Calculated properties

Q: What does harmonic transition-state theory on r2SCAN+rVV10//rev-vdW-DF2 give for the splitting of surface-bound HF into adsorbed fluorine and hydrogen atoms on Cu(111) (remark: the same calculation in rev-vdW-DF2 missed its lab check on barriers)?
A: The log₁₀ of the forward rate constant kf (s⁻¹) at 200 °C is 4.8, the log₁₀ of the forward rate constant kf (s⁻¹) at 300 °C is 6.0, the log₁₀ of the forward rate constant kf (s⁻¹) at 400 °C is 6.8, the log10 of the reverse rate coefficient in s⁻¹ per surface site at 300 °C, for unit coverages of the reacting species is 2.2 and the log10 of the reactive sticking probability at 300 °C is -5.6.

Q: What does harmonic transition-state theory on optB88-vdW//rev-vdW-DF2 give for the reaction Mo(N(CH3)2)4* → Mo(CH3NCH2)(N(CH3)2)3* + H* on Si-terminated tetragonal MoSi2(112) (remark: the same calculation in rev-vdW-DF2 missed its lab check on barriers)?
A: The log₁₀ of the forward rate constant kf (s⁻¹) at 200 °C is 0.8, the log₁₀ of the forward rate constant kf (s⁻¹) at 300 °C is 2.9, the log₁₀ of the forward rate constant kf (s⁻¹) at 400 °C is 4.4, the log10 of the reverse rate coefficient in s⁻¹ per surface site at 300 °C, for unit coverages of the reacting species is -9.5 and the log10 of the reactive sticking probability at 300 °C is -1.4.

Q: What does harmonic transition-state theory on rev-vdW-DF2 give for the reaction Ru(Me-amd)* + O* → Ru(CH3NC(CH2)NCH3)* + OH* on Ru(10-11) (Me-amd: N,N'-dimethylacetamidinate) (remark: this method missed its lab check on barriers; the barrier may be too low, as DFT didn't follow the whole path)?
A: The common logarithm of the rate constant of the forward reaction in s⁻¹ per site, at 200 °C and unit coverages is 3.2, the common logarithm of the rate constant of the forward reaction in s⁻¹ per site, at 300 °C and unit coverages is 4.9, the common logarithm of the rate constant of the forward reaction in s⁻¹ per site, at 400 °C and unit coverages is 6.1 and the log10 of the reverse rate coefficient in s⁻¹ per surface site at 300 °C, for unit coverages of the reacting species is 6.6.

Q: What does harmonic transition-state theory on RPBE//rev-vdW-DF2 give for surface decomposition of CH3CH(CH3)NCCH2* to CH3C(CH3)NCCH2* + H* on the Si termination of NiSi2(111)?
A: The log₁₀ of the forward rate constant kf (s⁻¹) at 200 °C is 3.7, the log₁₀ of the forward rate constant kf (s⁻¹) at 300 °C is 5.3, the log₁₀ of the forward rate constant kf (s⁻¹) at 400 °C is 6.4, the log10 of the reverse rate coefficient in s⁻¹ per surface site at 300 °C, for unit coverages of the reacting species is 7.7 and the log10 of the reactive sticking probability at 300 °C is -6.5.

Task: estimate the harmonic transition-state theory on RPBE//rev-vdW-DF2 result for the reaction Sc(MeCp)* → Sc* + (MeCp)* on Al/Sc-terminated Al3Sc(111) (remark: a much lower path may exist; DFT didn't follow the whole path).
Answer: log₁₀ of the forward rate constant kf (s⁻¹) at 200 °C -12.6, log₁₀ of the forward rate constant kf (s⁻¹) at 300 °C -8.2, log₁₀ of the forward rate constant kf (s⁻¹) at 400 °C -5.1 and log10 of the reverse rate coefficient in s⁻¹ per surface site at 300 °C, for unit coverages of the reacting species 6.7

Task: estimate the harmonic transition-state theory on optB88-vdW//rev-vdW-DF2 result for the reaction CH2CHCHO* + O* → CH2CHCO* + OH* on Rh(111) (remark: the same calculation in rev-vdW-DF2 missed its lab check on barriers).
Answer: common logarithm of the rate constant of the forward reaction in s⁻¹ per site, at 200 °C and unit coverages -1.4, common logarithm of the rate constant of the forward reaction in s⁻¹ per site, at 300 °C and unit coverages 1.2, common logarithm of the rate constant of the forward reaction in s⁻¹ per site, at 400 °C and unit coverages 3.1 and log10 of the reverse rate coefficient in s⁻¹ per surface site at 300 °C, for unit coverages of the reacting species 1.0

Q: What does harmonic transition-state theory on RPBE//rev-vdW-DF2 give for *MoOCl4 → *MoOCl3 + *Cl on C2H5*-precovered Mo(110), 3.6 C2H5* nm⁻² (lateral cell area: 1.12 nm²) (remark: the layer rearranges into a higher form than its reference, and a lower one may exist; an adsorbed state may be short-lived; it may split as it lands; may be too fast, as any rise to the separated fragments isn't counted)?
A: The log₁₀ of the forward rate constant kf (s⁻¹) at 200 °C is 12.8, the log₁₀ of the forward rate constant kf (s⁻¹) at 300 °C is 12.8 and the log₁₀ of the forward rate constant kf (s⁻¹) at 400 °C is 12.8.

Task: estimate the harmonic transition-state theory on RPBE//rev-vdW-DF2 result for decomposition of surface-bound CO to atomic C and O on the silicon-terminated (110) facet of Mo3Si (remark: a much lower path may exist).
Answer: log₁₀ of the forward rate constant kf (s⁻¹) at 200 °C -12.1, log₁₀ of the forward rate constant kf (s⁻¹) at 300 °C -7.9, log₁₀ of the forward rate constant kf (s⁻¹) at 400 °C -5.0, log10 of the reverse rate coefficient in s⁻¹ per surface site at 300 °C, for unit coverages of the reacting species 2.1 and log10 of the reactive sticking probability at 300 °C -12.9